Calculated properties

Task: estimate the transition-state theory with Eckart tunneling on r²SCAN-D4//ωB97X-D3(BJ) result for the gas-phase abstraction WBr5 + CH3 → WBr4 + CH3Br (remark: not checked against measurements; overstated, as the saddle lies below the reactants; strong spin-orbit coupling is left out).
Answer: log10 of the rate constant in cm³ molecule⁻¹ s⁻¹ (100 °C, high-pressure limit) -11.0, log10 of the rate constant in cm³ molecule⁻¹ s⁻¹ (200 °C, high-pressure limit) -11.3, log10 of the rate constant in cm³ molecule⁻¹ s⁻¹ (300 °C, high-pressure limit) -11.5 and log10 of the rate constant in cm³ molecule⁻¹ s⁻¹ (400 °C, high-pressure limit) -11.6

Task: estimate the transition-state theory with Eckart tunneling on r²SCAN-D4//ωB97X-D3(BJ) result for the gas-phase formation of SiHCl₂SiHCl₂ and HCl from SiHCl₃ and SiH₂Cl₂ by silylation (remark: not checked against measurements).
Answer: log10 of the rate constant in cm³ molecule⁻¹ s⁻¹ (100 °C, high-pressure limit) -47.3, log10 of the rate constant in cm³ molecule⁻¹ s⁻¹ (200 °C, high-pressure limit) -40.4, log10 of the rate constant in cm³ molecule⁻¹ s⁻¹ (300 °C, high-pressure limit) -35.8 and log10 of the rate constant in cm³ molecule⁻¹ s⁻¹ (400 °C, high-pressure limit) -32.5

Task: estimate the transition-state theory with Eckart tunneling on PBE0-D3(BJ)//ωB97X-D3(BJ) result for the gas-phase protolysis Ru(CH3)Cp(CO)2 + N2H4 → Ru(NH2NH)Cp(CO)2 + CH4 (remark: the same calculation in ωB97M-V missed its lab check on rates).
Answer: log10 of the rate constant in cm³ molecule⁻¹ s⁻¹ (100 °C, high-pressure limit) -36.8, log10 of the rate constant in cm³ molecule⁻¹ s⁻¹ (200 °C, high-pressure limit) -32.3, log10 of the rate constant in cm³ molecule⁻¹ s⁻¹ (300 °C, high-pressure limit) -29.2 and log10 of the rate constant in cm³ molecule⁻¹ s⁻¹ (400 °C, high-pressure limit) -27.0

Q: What does transition-state theory with Eckart tunneling on ωB97M-V//ωB97X-D3(BJ) give for the gas-phase oxidative addition of CH₃CH₂I to Ru(CO)₄ to form Ru(C₂H₅)I(CO)₄ (remark: this method missed its lab check on rates; may be far slower at low pressure; backside and radical paths weren't searched)?
A: The log10 of the rate constant in cm³ molecule⁻¹ s⁻¹ (100 °C, high-pressure limit) is -24.0, the log10 of the rate constant in cm³ molecule⁻¹ s⁻¹ (200 °C, high-pressure limit) is -22.2, the log10 of the rate constant in cm³ molecule⁻¹ s⁻¹ (300 °C, high-pressure limit) is -21.0 and the log10 of the rate constant in cm³ molecule⁻¹ s⁻¹ (400 °C, high-pressure limit) is -20.1.

Q: What does transition-state theory with Eckart tunneling on ωB97M-V//ωB97X-D3(BJ) give for the gas-phase reaction RuCp2 + Si(OH)4 → Ru(OSi(OH)3)Cp + CpH (second reactant: a molecular model of a silanol, in a model with no Si-H; surface modeled: silica) (remark: not checked against measurements)?
A: The log10 of the rate constant in cm³ molecule⁻¹ s⁻¹ (100 °C, high-pressure limit) is -41.3, the log10 of the rate constant in cm³ molecule⁻¹ s⁻¹ (200 °C, high-pressure limit) is -35.7, the log10 of the rate constant in cm³ molecule⁻¹ s⁻¹ (300 °C, high-pressure limit) is -31.9 and the log10 of the rate constant in cm³ molecule⁻¹ s⁻¹ (400 °C, high-pressure limit) is -29.3.

Task: estimate the transition-state theory with Eckart tunneling on PBE0-D3(BJ)//ωB97X-D3(BJ) result for the gas-phase silylation BCl3 + Si2H6 → BCl2SiH3 + SiH3Cl (remark: not checked against measurements).
Answer: log10 of the rate constant in cm³ molecule⁻¹ s⁻¹ (100 °C, high-pressure limit) -34.7, log10 of the rate constant in cm³ molecule⁻¹ s⁻¹ (200 °C, high-pressure limit) -30.4, log10 of the rate constant in cm³ molecule⁻¹ s⁻¹ (300 °C, high-pressure limit) -27.6 and log10 of the rate constant in cm³ molecule⁻¹ s⁻¹ (400 °C, high-pressure limit) -25.6

Q: What does transition-state theory with Eckart tunneling on r²SCAN-D4//ωB97X-D3(BJ) give for the gas-phase addition MoO2(acac)2 + NH3 → MoO(acac)2(NH2)(OH) (acac: acetylacetonate) (remark: not checked against measurements; may be far slower at low pressure)?
A: The log10 of the rate constant in cm³ molecule⁻¹ s⁻¹ (100 °C, high-pressure limit) is -29.9, the log10 of the rate constant in cm³ molecule⁻¹ s⁻¹ (200 °C, high-pressure limit) is -26.6, the log10 of the rate constant in cm³ molecule⁻¹ s⁻¹ (300 °C, high-pressure limit) is -24.4 and the log10 of the rate constant in cm³ molecule⁻¹ s⁻¹ (400 °C, high-pressure limit) is -22.9.

Task: estimate the transition-state theory with Eckart tunneling on ωB97M-V//ωB97X-D3(BJ) result for the vapor-phase conversion of MoOCl₄ and SiH(CH₃)₃ into MoH(O)Cl₃ and SiCl(CH₃)₃ by exchange of ligands (remark: not checked against measurements).
Answer: log10 of the rate constant in cm³ molecule⁻¹ s⁻¹ (100 °C, high-pressure limit) -21.2, log10 of the rate constant in cm³ molecule⁻¹ s⁻¹ (200 °C, high-pressure limit) -19.8, log10 of the rate constant in cm³ molecule⁻¹ s⁻¹ (300 °C, high-pressure limit) -19.0 and log10 of the rate constant in cm³ molecule⁻¹ s⁻¹ (400 °C, high-pressure limit) -18.3

Q: What does transition-state theory with Eckart tunneling on PBE0-D3(BJ)//ωB97X-D3(BJ) give for the gas-phase reaction C6H5NH2 + SiH(NH2)3 → H2 + Si(NH2)3(NHC6H5) (second reactant: a molecular model of a hydride on nitride; surface modeled: silicon nitride) (remark: not checked against measurements)?
A: The log10 of the rate constant in cm³ molecule⁻¹ s⁻¹ (100 °C, high-pressure limit) is -33.4, the log10 of the rate constant in cm³ molecule⁻¹ s⁻¹ (200 °C, high-pressure limit) is -29.9, the log10 of the rate constant in cm³ molecule⁻¹ s⁻¹ (300 °C, high-pressure limit) is -27.5 and the log10 of the rate constant in cm³ molecule⁻¹ s⁻¹ (400 °C, high-pressure limit) is -25.8.

Q: What does transition-state theory with Eckart tunneling on PBE0-D3(BJ)//ωB97X-D3(BJ) give for the gas-phase silylation Ta(N(CH3)2)5 + SiH4 → Ta(N(CH3)2)4(SiH3) + HN(CH3)2 (remark: not checked against measurements)?
A: The log10 of the rate constant in cm³ molecule⁻¹ s⁻¹ (100 °C, high-pressure limit) is -28.5, the log10 of the rate constant in cm³ molecule⁻¹ s⁻¹ (200 °C, high-pressure limit) is -25.5, the log10 of the rate constant in cm³ molecule⁻¹ s⁻¹ (300 °C, high-pressure limit) is -23.4 and the log10 of the rate constant in cm³ molecule⁻¹ s⁻¹ (400 °C, high-pressure limit) is -21.9.

Task: estimate the transition-state theory with Eckart tunneling on r²SCAN-D4//ωB97X-D3(BJ) result for the gas-phase addition of N₂H₄ to MoO₂F₂ to form MoO(NH₂NH)(OH)F₂ (remark: not checked against measurements; may be far slower at low pressure).
Answer: log10 of the rate constant in cm³ molecule⁻¹ s⁻¹ (100 °C, high-pressure limit) -19.4, log10 of the rate constant in cm³ molecule⁻¹ s⁻¹ (200 °C, high-pressure limit) -18.5, log10 of the rate constant in cm³ molecule⁻¹ s⁻¹ (300 °C, high-pressure limit) -17.9 and log10 of the rate constant in cm³ molecule⁻¹ s⁻¹ (400 °C, high-pressure limit) -17.4

Q: What does transition-state theory with Eckart tunneling on r²SCAN-D4//ωB97X-D3(BJ) give for the gas-phase oxidative addition Ru(cod)(CO)2 + NH3 → RuH(NH2)(cod)(CO)2 (cod: 1,5-cyclooctadiene) (remark: the same calculation in ωB97M-V missed its lab check on rates; may be far slower at low pressure)?
A: The log10 of the rate constant in cm³ molecule⁻¹ s⁻¹ (100 °C, high-pressure limit) is -25.3, the log10 of the rate constant in cm³ molecule⁻¹ s⁻¹ (200 °C, high-pressure limit) is -23.0, the log10 of the rate constant in cm³ molecule⁻¹ s⁻¹ (300 °C, high-pressure limit) is -21.5 and the log10 of the rate constant in cm³ molecule⁻¹ s⁻¹ (400 °C, high-pressure limit) is -20.3.